DFT results

HSE06 gives LaY2ScP4 (space group Imma) (remark: doubtful: it includes the strain energy of another functional's geometry) a ΔHf of -1.71 eV/atom.

PET-OMAD-S+D3(BJ) (machine-learned potential) predicts that SbSeBr (space group P63mc) has a ΔHf of -0.52 eV/atom.

PBEsol predicts that La6ZnCuAl6Si4 (space group P-62m) has a ΔHf of -0.57 eV/atom.

HSE06 predicts that Mo8Pd (space group I4/mmm) has a ΔHf of 0.14 eV/atom.

PBEsol gives Ga2Zr6SO (space group Fm-3m) a ΔHf of -0.93 eV/atom.

PET-MAD-S 1.6 (machine-learned potential) predicts that PdGaBr6 (space group P-1) (remark: doubtful) has a ΔHf of -0.64 eV/atom.

mBEEF predicts that NaBiS2 (space group R3m) (R3m ordering, 55% unlike pairs) (remark: doubtful: it includes the strain energy of another functional's geometry) has a ΔHf of -0.75 eV/atom.

HSE06 predicts that Ba2YAgO4 (space group P4/mmm) has a ΔHf of -2.51 eV/atom.

r²SCAN gives Mn3PtN (space group P-4m2) a ΔHf of -0.68 eV/atom.

BEEF-vdW predicts that Cu3NS4 (space group I-42m) has a ΔHf of 0.22 eV/atom.

PBEsol gives RbBaTeF (space group P4/nmm) a ΔHf of -2.14 eV/atom.

PET-OMAD-S (machine-learned potential) gives Ti3Zn (space group I4/mmm) a ΔHf of -0.11 eV/atom.

PET-OMat-S (machine-learned potential) gives Ti2I5Br (space group Cm) (remark: doubtful: it includes the strain energy of another functional's geometry) a ΔHf of -0.99 eV/atom.

r²SCAN gives RhCu7 (space group P-6m2) a ΔHf of 0.23 eV/atom.

LDA gives β-Y2Si2O7 (space group C2/m) (remark: doubtful: it includes the strain energy of another functional's geometry) a ΔHf of -3.61 eV/atom.

HSE06 predicts that BaBiSe2F (space group P4/nmm) has a ΔHf of -1.86 eV/atom.

r2SCAN+rVV10 predicts that ZrMo3Se2Te6 (space group P3m1) has a ΔHf of -0.53 eV/atom.

LDA predicts that Ge3STe2 (space group Cm) (remark: doubtful: it includes the strain energy of another functional's geometry) has a ΔHf of -0.13 eV/atom.

PET-OMat-S (machine-learned potential) gives InGa4Sb2As3 (space group Imm2) a ΔHf of -0.21 eV/atom.

r²SCAN gives Mn4CoIr7Al4 (space group P-43m) (remark: doubtful: it includes the strain energy of another functional's geometry) a ΔHf of -0.73 eV/atom.

SCAN+rVV10 gives ZnAs2 (space group I4122) a ΔHf of -0.10 eV/atom. Measurements on ZnAs2 (P21/c) find a formation enthalpy of -10 kcal/mol, or -0.145 eV/atom (298 K).

LDA predicts that Cs2AgCl (space group Cmcm) has a ΔHf of -1.12 eV/atom.

PBEsol predicts that Li2InBS4 (space group I-4) has a ΔHf of -0.88 eV/atom.

revTPSS predicts that Cs2PdTeO6 (space group P-3m1) has a ΔHf of -1.17 eV/atom.

HSE06 predicts that Ta5Nb (space group P-3m1) (remark: doubtful: it includes the strain energy of another functional's geometry) has a ΔHf of -0.01 eV/atom.

rMS-RPBEl predicts that Mn2Co3Ge (space group P-3m1) (remark: doubtful: it includes the strain energy of another functional's geometry) has a ΔHf of -0.32 eV/atom.

SOGGA11 predicts that MnIr2Zn (space group R-3m) (remark: doubtful: it includes the strain energy of another functional's geometry) has a ΔHf of -0.17 eV/atom.

HSE06 predicts that Cs2RhBr5 (space group P4/mmm) (remark: doubtful: it includes the strain energy of another functional's geometry) has a ΔHf of -1.31 eV/atom.

PBEsol predicts that V4CrS4 (space group I4/m) has a ΔHf of -0.97 eV/atom.

LDA predicts that Ta3Nb2CrC6 (space group P3m1) (remark: doubtful: it includes the strain energy of another functional's geometry) has a ΔHf of -0.56 eV/atom.

MACE-MPA-0+D3(BJ) (machine-learned potential) gives C2H8Cl2N4Se2Zn (space group P-1) a ΔHf of -0.49 eV/atom.

PET-OMat-S (machine-learned potential) predicts that ZrTi2V6 (space group C2/m) has a ΔHf of 0.11 eV/atom.